When Ge on Mo's site in free-standing monolayer 2H-MoTe2 is calculated with dielectric-dependent range-separated hybrid r2SCAN (remark: such values missed their lab check), the trap level E_t − E_v (+1/0) is 0.35 eV, the trap depth E_c − E_t (+1/0) is 1.56 eV, the ε(+1/0) vs. vacuum is -5.05 eV, the trap level E_t − E_v (0/-1) is 1.05 eV, the trap depth E_c − E_t (0/-1) is 0.86 eV and the ε(0/-1) vs. vacuum is -4.35 eV.
When a free-standing 2.93 nm thick (100) film of PtAl (space group P213) (slab of 24 atomic layers ending in Al/Pt on each side, both truncated 0.92 Å above the next Al/Pt plane, 300 K, current flow along the in-plane <100> axis of higher conductance) is calculated with r²SCAN (remark: not checked against measurements), the width-normalised ballistic conductance for a chemical potential shift of -0.2 eV is 10.5 G₀/nm, the width-normalised ballistic conductance for a chemical potential shift of -0.1 eV is 7.69 G₀/nm, the width-normalised ballistic conductance for a chemical potential shift of +0.1 eV is 7.14 G₀/nm and the width-normalised ballistic conductance for a chemical potential shift of +0.2 eV is 7.75 G₀/nm.
When the reaction BCl3 → BCl2* + Cl* on OH-terminated amorphous Al2O3 (7.2 OH nm⁻²) (1.11 nm² of surface per supercell) is calculated with ωB97M-V//r2SCAN+rVV10 (remark: r2SCAN+rVV10 missed its lab check on barriers; one patch of a glass that a learned potential made; other bonds change too; the slab has a lower form), the transition-state energy referenced to the reactants at infinite separation is -1.48 eV.
We ran r2SCAN+rVV10 on the reaction Sn (second layer) + Si (top layer) → Sn (top layer) + Si (second layer) (direct exchange between the top two layers; the two bonded atoms swap places directly, with no adatom or vacancy to help) on Cl-passivated Si(001)-(2×1) with −3.0% biaxial in-plane strain (slab model with a 2.22 nm² lateral cell) (remark: not checked against measurements) and found that its Δ_rE is -0.10 eV.
We ran r²SCAN on a free-standing 0.98 nm diameter [110] nanowire of titanium nitride (space group Fm-3m) (24-atom Ti12N12 repeat unit, axial transport at 300 K) (remark: not checked against measurements; a lower magnetic state may have been missed; magnetic here, unlike the bulk, perhaps spuriously; very sensitive to the Fermi level) and found that its ballistic Landauer conductance is 3.97 G₀, its ballistic electrical conductance divided by cross-section area is 0.404 ×10¹⁵ S/m², its ballistic G/A as a fraction of the bulk value is 0.322, its σ/σ_bulk (same constant τ) is 0.151 and its fraction of the ballistic conductance carried by the more conductive spin channel is 51 %.
We ran r²SCAN on the 12 O atoms (those within 4 Å of the defect) at an O vacancy holding one H (charge +1; as H on metal; the missing O was bonded to 1 In, 1 Ga and 1 Zn; nearest metals Ga at 1.7 Å, Zn at 2.1 Å, In at 2.3 Å, Zn at 2.8 Å and Zn at 3.0 Å) in amorphous InGaZnO4 (remark: not checked against measurements; a learned potential made the glass; without the cell's charged background, about 0.2 eV higher per unit of positive charge) and found that its site-averaged initial-state O 1s CLBE shift relative to the same sites without the defect is 0.17 eV.
We ran a mean-field microkinetic model on r2SCAN+rVV10//rev-vdW-DF2 (worse than guessing on published processes) on Mo3Si-on-Mo3Si(110) thermal ALD (Si-terminated starting surface, Mo(C6H6)2 pulse then SiH2Cl2 pulse) (doses: 10 Pa for 2 s then 100 Pa for 10 s, with 5 s purges) (remark: this model missed its lab check; the model has no sink for the precursor's carbon, so any that stays limits growth; no growth of Mo3Si, with solid SiC favoured; that may be false, as this functional puts deposition too far uphill) and found that its net per-cycle Mo growth at 300 °C is 0.00 atoms/nm², its net per-cycle Si growth at 300 °C is 0.00 atoms/nm², its net per-cycle Mo growth at 400 °C is 0.00 atoms/nm² and its net per-cycle Si growth at 400 °C is 0.00 atoms/nm².
When an intermediate of the gas-phase silylation Rh(C2H4)2(acac) + SiH4 → Rh(C2H4)2(SiH3) + Hacac (singlet, whose only reacting bonds are the old Rh-O and the new Rh-Si; Hacac: acetylacetone (enol), acac: acetylacetonate) is calculated with PBE0-D3(BJ)//ωB97X-D3(BJ) (remark: not checked against measurements), the enthalpy change from the free reactants at 298 K is 2.4 kJ/mol.
When the splitting of MoO(OH)* into MoO* and OH* on the tetragonal MoSi2(112) surface with silicon as the outermost layer is calculated with r2SCAN+rVV10//rev-vdW-DF2 (remark: the same calculation in rev-vdW-DF2 missed its lab check), the activation barrier relative to the adsorbed reactant is 0.93 eV.
We ran r2SCAN+rVV10 on NH3 adsorbed on a full inhibitor layer of (dimethylamino)trimethylsilane (bound by SiMe3(NMe2) + H* → SiC3H9* + C2H7N; 0.7 per nm²) on methylated amorphous SiO2 (a model of SiOCH), with 2.8 Si-CH3 and 1.4 OH per nm² (1.45 nm² cell) (remark: one patch of a glass that a learned potential made; the slab may have a lower form) and found that its dipole moment change per cell upon adsorption (positive end outward = positive) is -0.08 e Å, its ZPE correction to E_ads is 0.05 eV and its adsorption entropy ΔS_ads at 250 °C and 1 bar, harmonic approximation is -106 J/(mol K).
We ran ωB97M-V//ωB97X-D3(BJ) on gaseous Ge(NH2)⁻ (anion of: amidogermanium) and found that its 2S+1 (ground state) is 3.
We ran r2SCAN on r2SCAN+rVV10 geometries on a surface Ru atom (bonded to 6 Al and 4 Ru, and to N of the adsorbate; 0.3 Å above the adsorbate-free surface's top heavy atom; one of 2 alike) beside intact adsorbed Ta(NMe2)5 on clean RuAl(110) (coverage 1.00 × 10¹⁴ cm⁻²) (remark: at best metastable, as a reacted form is lower) and found that its Ru Bader charge (ground state) is -1.37 e and its Bader charge on Ru in the core-hole state, including the charge of the hole is -1.26 e.
We ran r2SCAN-D4//PBE0-D3(BJ) on the gas-phase reaction As(NMe2)3 + H2O → As(NMe2)2(OH) + HNMe2 (remark: not checked against measurements) and found that its ΔH(298 K) of reaction is -21.4 kJ/mol.
When an interstitial N2 in amorphous InGaZnO_x (In:Ga:Zn = 1:1:4) (adjacent to a void, where the 0 charge state is an intact N2 molecule with one N coordinated to no cation and the other to Zn at 2.30 Å, E_F at the conduction band edge, with respect to gaseous N2) is calculated with r²SCAN (remark: a learned potential made the glass; not checked against measurements; without dispersion; one site in one model), the E_form, charge state 0 is 0.57 eV.
When gaseous MgF (name: magnesium monofluoride) is calculated with CCSD(T)//ωB97X-D3(BJ) (remark: not checked against measurements), the IP_vert is 7.86 eV, the adiabatic ionization energy (AIE) is 7.80 eV, the vertical electron affinity (VEA) is 1.35 eV, the adiabatic EA is 1.37 eV and the negative-ion vertical detachment energy is 1.43 eV.
When O on Si's site in diamond cubic Si (space group Fd-3m) (neutral, O relaxed off the site, like an interstitial beside a vacancy) is calculated with r²SCAN, the O–Si distance for the 2 nearest Si atoms among the neighbors of O and of its initial site is 1.69 angstrom, the O–Si bond-stretching force constant k (2 closest Si among the neighbours of O and of its original site) is 16.0 eV/Å², the O···Si contact distance for the 3rd to 4th closest of the Si atoms adjacent to O or to its site before relaxation is 3.02 angstrom and the O–Si stretching force constant for the 3rd to 4th nearest Si among the neighbors of O and of its initial site is 0.2 eV/Å².
When the bcc W Σ3(111)[1-10] symmetric tilt grain boundary with interstitial P (1 P atom per 0.17 nm² of GB, loaded normal to the GB at 0 K, lateral dimensions fixed, 30-site bicrystal, minimum width 4.5 Å, GB spacing 14 Å, strain relative to the clean bicrystal length, tension positive) is calculated with PBEsol, the normal stress at 0% strain is -17.6 GPa, the normal stress at 3% strain is -2.1 GPa, the normal stress at 6% strain is 7.6 GPa, the normal stress at 9% strain is 16.5 GPa, the normal stress at 12% strain is 23.3 GPa and the normal stress at 13.5% strain is 25.6 GPa.
When the reaction NbF4(g) → NbF3(g) + F(g) is calculated with r2SCAN-D4//ωB97X-D3(BJ) (remark: not checked against measurements; a ground state's spin is unsure), the energy required to break the bond at T = 0 K is 5.83 eV.
When Sb_Al in CoAl(110) (Al/Co-terminated, site depth 4.1 Å) is calculated with r2SCAN+rVV10 on rescaled rev-vdW-DF2 geometries (remark: the same calculation in rev-vdW-DF2 missed its lab check on pure metals; the slab may have a lower magnetic state), the ΔE_sub (Sb from SbH3(g) − 3/2 H2(g), Al to Al(s)) is 0.99 eV.
We ran PW6B95-D3(BJ)//ωB97X-D3(BJ) (ωB97X-V for some structures) on the gas-phase oxidative addition Ru(PhEt) + Si2H6 → Ru(PhEt)(SiH3)2 (PhEt: ethylbenzene) (remark: the same calculation in ωB97M-V missed its lab check on transition metals' reaction enthalpies; a species has a lower, rearranged form; the bond is only partly broken in the product; a species is a high-lying triplet, not what would really form) and found that its molar reaction enthalpy Δ_rH at T = 298 K is -163.9 kJ/mol.
When the reaction Ir(EtCp)* + H* → Ir* + EtCpH* on Ir(111) (EtCpH: 1-ethylcyclopentadiene) is calculated with rev-vdW-DF2 (remark: this method puts whole depositions too far uphill), the reaction energy with each species adsorbed separately is 1.07 eV.
When the etch step (*N)2SnF2 + H2O(g) → (*N)SnF2(OH) + *NH (H2O breaking the Sn-N back bond; once the site has reacted with 1 HF; Sn in place of the reacting Si atom; the site also has a dative bond to *NH2) on β-Si3N4(0001) with NH2 and NH coverages of 6.0 and 6.0 nm⁻² (simulation box with 1.50 nm² in-plane area) is calculated with RPBE//r2SCAN+rVV10 (remark: not checked against measurements), the initial-state adsorption energy E_ad (negative for binding) is -0.22 eV and the ΔE_rxn from isolated reactants to product is 0.08 eV.
We ran B2GP-PLYP-D3(BJ)//ωB97X-D3(BJ) on gaseous SnCl2(OEt) (name: dichloro(ethoxo)tin) (remark: not checked against measurements) and found that its IP_vert is 9.01 eV, its vertical electron affinity (VEA) is 2.94 eV, its adiabatic EA is 3.83 eV and its negative-ion vertical detachment energy is 4.42 eV.
We ran PBEsol (partly with r2SCAN force constants) + T-matrix and Boltzmann transport on Mg on Ga's site in zinc-blende GaAs (space group F-43m) (charge -1, no free-carrier scattering) (remark: the same calculation in r2SCAN missed its lab check on dopants that give free carriers; the defect's scattering is probably a little low) and found that its lattice thermal conductivity at 300 K for a defect concentration of 1 × 10¹⁷ cm⁻³ is 35.9 W m-1 K-1, its phonon heat conductivity for 1 × 10¹⁸ defects per cubic centimetre at 300 K is 35.7 W m-1 K-1, its lattice thermal conductivity κ_l (300 K, 1e19 defects/cm³) is 34.1 W m-1 K-1, its lattice thermal conductivity (LTC) with 1 × 10^20 defects/cm^3 at T = 300 K is 25.9 W m-1 K-1 and its lattice thermal conductivity at 300 K for a defect concentration of 1 × 10²¹ cm⁻³ is 12.7 W m-1 K-1.